{"compound": "the first transition state in the aqueous cleavage of the Si-O bond of Si(OH)3-OH by OH⁻", "system": "no further explicit waters, etchant at 1 mol/L, associative path; at this point: Si-O forms", "method": "B3LYP-D4/C-PCM", "d(Si–O) for the bond to the leaving group [angstrom]": 1.657, "imaginary frequency magnitude [1/cm]": 196, "bond-forming Si–O distance [angstrom]": 2.404, "entering group–reaction centre–leaving group angle [degrees]": 77}
{"compound": "single Sr atom on freestanding 1H-MoSe2 monolayer with two adjacent Se column vacancies (four Se atoms missing)", "method": "r2SCAN+rVV10", "remark": "not checked against measurements; leaving the opening costs more", "penetration barrier through the sheet from the landing site [eV]": 0.94}
{"compound": "InAlP2(P-4m2):Se_P 3.12%, 6.8×10²⁰ cm⁻³", "system": "ordered-alloy model without spin-orbit coupling, periodic arrangement of neutral dopant atoms, undoped bulk r2SCAN cell dimensions", "method": "HSE06 on r2SCAN geometries", "remark": "not checked against measurements", "energy shift of the top of the valence band on doping, with the cores of the host atoms lined up [eV]": -0.054, "band-unfolding weight of the VBM state [%]": 99, "atom-projected weight of Se at the valence band edge E_V [%]": 1.5, "CBM shift upon doping, with host-core alignment [eV]": -0.078, "unfolded spectral weight of the conduction band minimum [%]": 95, "fraction of the conduction band edge state on selenium [%]": 2.3}
{"compound": "α-cristobalite SiO2(101) with 4.9 single silanols per nm²", "system": "gain peak (mostly the O-H stretch of hydrogen-bonded OH bonded to Si; the lower in wavenumber of 2 such) in the infrared difference spectrum (after less before, reacting groups only, field normal to the surface, 20 cm-1 line width) of the step O-H* + SiMe3(OMe) → O-SiMe2(OMe)* + CH4, 1.6 nm² cell", "method": "r2SCAN+rVV10", "remark": "not checked against measurements; the product may have lower forms", "height-matched single-line IR intensity gained per simulation cell [km/mol]": 190}
{"compound": "fluorinated monoclinic HfO2(-111), with 18.3 F per nm²", "system": "one impact of a neutral 25 eV Ar atom, incident at 30° from the normal, on a line that passes 1.72 Å from F 1.0 Å above the top and 1.09 Å from Hf 0.5 Å below the top, slab at 0 K, depths below the host's highest atom, negative above it", "method": "r2SCAN molecular dynamics", "remark": "one trajectory, not a mean", "kinetic energy of the target slab 227.5 fs into the simulation [eV]": 7.05}
{"compound": "V_O near the m-HfO2(001)/a-SiO2 interface", "system": "0.5 Å into the monoclinic HfO2 from interface 2, total charge 0, reaction: the O vacancy + H2 → 2 H on its cations", "method": "r2SCAN", "remark": "one path at one site in one model; not checked against measurements", "transition-state energy, E_TS, with the bare neutral site and H2 in the gas phase as the energy zero [eV]": 1.43, "E_FS − E(site⁰) − E(H2, gas) [eV]": -1.08}
{"compound": "wurtzite zinc oxide", "space_group": "P6_3mc, hexagonal", "system": "(Li_{i}–Ag_{Zn}) defect complex, charge +1, Cs symmetry, local vibrational mode: the highest of 5", "method": "r2SCAN", "remark": "its lab check passed, but had no case like this", "mode frequency (harmonic) [1/cm]": 701, "harmonic frequency with ⁶Li replacing ⁷Li at the defect's Li site [1/cm]": 742}
{"compound": "MoCl* → Mo* + Cl* on Si-terminated Mo3Si(110) with 5.9 O/nm² precoverage", "system": "supercell area of 1.35 nm²", "method": "rev-vdW-DF2", "remark": "the barrier may be too high, as the path starts above the reactants' lowest state; the layer rearranges into a higher form than its reference, and a lower one may exist", "Mo-Cl bond length in the transition state (breaking bond) [angstrom]": 3.60, "TS imaginary mode frequency with a frozen slab (absolute value) [1/cm]": 32, "Q_ads^TS (Bader, net) [e]": -0.08, "zero-point energy correction to the forward activation energy [eV]": -0.01}
{"compound": "reaction Ti(N(CH3)2)3Cp(NH)* → Ti(N(CH3)2)3(Cp)* + NH* on N/Ti-terminated TiN(100)", "method": "RPBE//rev-vdW-DF2", "remark": "this method puts whole depositions too far uphill", "reaction energy E_rxn, non-interacting separate adsorbates [eV]": 0.71}
{"compound": "a-Ga-Zn-O (cation ratio Ga:Zn = 1:1)", "system": "Zn atom (bonded to 4 O; 3.50 Å from the defect) at an O vacancy holding one H (charge -1; as H on metal; the missing O was bonded to 2 Ga and 1 Zn; nearest metals Ga at 1.2 Å, Ga at 1.8 Å, Zn at 2.1 Å, Ga at 3.4 Å and Ga at 3.7 Å)", "method": "r2SCAN", "remark": "not checked against measurements; a learned potential made the glass; metals trap two of the electrons; without the cell's charged background, about 0.2 eV higher per unit of positive charge; with the core hole its sign may differ", "initial-state Zn 1s core-level binding energy shift relative to the Zn average in the defect-free film [eV]": 0.21, "initial-state Zn 1s core-level binding energy shift relative to the same atom in the defect-free structure [eV]": 0.24}
{"compound": "N substituting for O, with F added, near the a-SiO2/a-InGaZnO4 interface", "system": "a-InGaZnO4 side of interface 1, d = 6.5 Å", "method": "HSE06", "remark": "one site in one model", "net spin magnetic moment in charge state +3 [μ_B]": 1, "maximum on-site spin moment from Hirshfeld partitioning, on N, charge state +3 [μ_B]": 0.55}
{"compound": "In2SeTe bilayer of GaSe-type layers in AbbA BaaB stacking, the lower layer Te-In-In-Se and the upper Se-In-In-Te from the bottom", "system": "stacking listed bottom to top, anions in uppercase", "method": "LDA", "remark": "not checked against measurements", "theoretical band-gap energy [eV]": 0.92}